Calculated properties

DFT-HSE06 run on defect of charge +2 consisting of holes self-trapped as a peroxide in an amorphous oxide of indium, gallium and zinc in the atomic ratio 5:1:6, VBM-site average, EF = E_CBM, vs. defect-free film (remark: a learned potential made the glass; not checked against measurements, and a related check on crystals missed) finished: E_f (q = +2) = 2.81 eV
CCSD(T)//ωB97X-D3(BJ) run on the gas-phase ion-pair formation e⁻ + GeH2(NMe3) → GeH2⁻ + NMe3⁺ + e⁻ (remark: not checked against measurements) finished: 0 K thermochemical threshold energy = 7.99 eV
r²SCAN with HSE06 band edges run on YAG (Y3Al5O12) [Ia-3d], W-on-Al substitution, substitutional site 16a, coordination number 6 with O ligands, mean bond length at the site 1.92 Å finished: highest stable charge q = 3 e
r²SCAN+rVV10 run on a shorted capacitor of wurtzite Al0.67Sc0.33N (0001) between Pt(111) electrodes, 8 cation planes thick, ordered alloy with zigzag chains of the rarer cation, fcc Pt strained to fit the film, single domain, with 1 N added for each outermost cation at its top interface, polarized away from the top interface, planes counted from the interface that the polarization points away from (remark: not checked against measurements; an interface reacted) finished: layer-resolved out-of-plane cation–anion polar shift (cation layer 1) = 0.52 Å, layer-resolved out-of-plane cation–anion polar shift (cation layer 2) = 0.50 Å, layer-resolved out-of-plane cation–anion polar shift (cation layer 3) = 0.50 Å, layer-resolved out-of-plane cation–anion polar shift (cation layer 4) = 0.50 Å, layer-resolved out-of-plane cation–anion polar shift (cation layer 5) = 0.50 Å, layer-resolved out-of-plane cation–anion polar shift (cation layer 6) = 0.50 Å
DFT-r2SCAN run on zinc-blende CdS, Sb-on-Cd substitution finished: Bader charge of the Sb atom in charge state +3 = 1.70 e, Bader charge of the Sb atom in charge state +2 = 1.42 e, Bader charge of the Sb atom in charge state +1 = 1.26 e
ωB97M-V//ωB97X-D3(BJ) run on the gas-phase dissociative ionization e⁻ + MoO2ClI → MoO2Cl + I⁺ + 2 e⁻ (remark: not checked against measurements; includes a large, rough spin-orbit shift) finished: 0 K thermochemical threshold energy = 12.96 eV
r²SCAN+rVV10 run on HfO2 (polar orthorhombic, No. 29) doped with Ca and Mo on 6.25% and 6.25% of the cation sites respectively, stress-free, single Hf28Ca2Mo2O64 special quasirandom structure, lowest-barrier path found without constraints for polarization reversal in 32 formula units (remark: the saddle is unconfirmed) finished: transition-state volume per cation = 33.64 Å^3, calculated E_gap (at the transition state) = 2.4 eV
HSE06 on r²SCAN geometries run on one extra Sn atom in 7% F fluorosilicate glass (SiOF), Fermi level at the middle of the band gap (remark: not checked against measurements; the glass is a bond-switching model) finished: equilibrium charge state = 1 e
one-shot HSE06 on r²SCAN+rVV10 orbitals and geometries run on a free-standing (-111) film of 5 cation layers cut from monoclinic (P21/c) HfO2, with 4 H2O taken up on each face per 44 Å² cell (remark: this method missed its lab check; some molecules are loosely bound and turn easily; sensitive to the arrangement of H; the k-mesh can miss a band edge) finished: IP (bulk VBM, higher-vacuum-level side) = 6.21 eV, IE from the bulk valence band edge (lower-E_vac face) = 6.15 eV
r²SCAN+rVV10 run on SiMe4 adsorbed on fluorinated β-Ga2O3(010), with 2.9 terminal F and 8.7 bridging F per nm², coverage 0.73 per nm², intact (remark: the surface is metastable, as it has a lower form; a bond of the surface opens) finished: length of the shortest adsorbate-to-surface C-Ga bond = 2.14 Å, largest adsorption-induced change in Si-C bond length = 0.090 Å
DFT-r2SCAN run on amorphous InGaZnO4 (cooled at 270 K/ps), Zn atom (bonded to 5 O at 1.92 to 2.10 Å), defect-free, quenched sample 5 (remark: such values missed their lab check; a learned potential made the glass) finished: nuclear quadrupole coupling constant C_Q of ⁶⁷Zn = 23.0 MHz, quadrupole asymmetry parameter η = 0.43
PBEsol ΔSCF on HSE06 geometries run on amorphous Al2O3 on amorphous InGaZnO4, In atom (bonded to 4 O at 2.07 to 2.29 Å and 1 N at 2.14 Å; bonded to the added N; 1.1 Å into the amorphous InGaZnO4 from the interface) at an O vacancy with added N (charge -1; 2.5 Å into the amorphous InGaZnO4 from the interface) in a stack (remark: atoms' shifts narrowly missed their lab check; one small model of the interface; includes a wider rearrangement of the stack) finished: In 3d XPS peak shift toward higher binding energy from the average position inside the amorphous InGaZnO4 before the defect is introduced = 0.01 eV, initial-state contribution to the In 3d core-level shift relative to the mean line position inside defect-free amorphous InGaZnO4 = 0.01 eV, final-state relaxation component of the indium 3d photoemission shift from the average line inside the amorphous InGaZnO4 before the defect is introduced = 0.00 eV
ωB97M-V//ωB97X-D3(BJ) run on gas-phase dissociation MoO2(acac)2 → MoO2(acac) + acac, acac: acetylacetonato (remark: not checked against measurements) finished: BDE at 0 K = 3.06 eV
HSE06 on r²SCAN geometries run on amorphous oxide with a metal composition of In:Ga:Zn = 1:3:2, O atom (bonded to 1 Ga and 3 Zn; 3.24 Å from the defect) at an O vacancy holding one H (charge -1; as H on metal; the missing O was bonded to 1 In, 1 Ga and 2 Zn; nearest metals Zn at 1.4 Å, Ga at 1.6 Å, Zn at 2.3 Å, In at 2.4 Å and Ga at 3.4 Å) (remark: such values missed their lab check; a learned potential made the glass; it may ionize in a larger cell; metals trap two of the electrons, and in HSE06 such forms are almost never as stable as charge +1) finished: ¹⁷O quadrupole coupling C_Q (eQV_zz/h) = 2.74 MHz
LDA on r²SCAN+rVV10 geometries run on protonic defect bonded to O at the (100) 180° domain wall of ferroelectric orthorhombic Hf0.5Zr0.5O2 (space group Pca2₁), tetragonal distortion in phase across the boundary, polar layers not offset, cation planes alternating along the c axis, net charge +1, defect at nonpolar parent coordinates (0.25, 0.75, 0.25), O site of coordination number 3, 51 Å² of boundary per defect, boundary motion with O confined to its cation tetrahedron (remark: not checked against measurements; depends on the cell's width) finished: activation energy for motion of an equal area of pristine domain wall = 0.293 eV
optB88-vdW//r²SCAN+rVV10 run on clean (111) surface of platinum, reaction RuCp2 → C10H9Ru* + H* (by C-H scission; RuCp2 = bis(cyclopentadienyl)ruthenium), A = 1.07 nm² per cell (remark: not checked against measurements; its electronic state is in doubt) finished: E(adsorbed products) − E(separated reactants) = -1.32 eV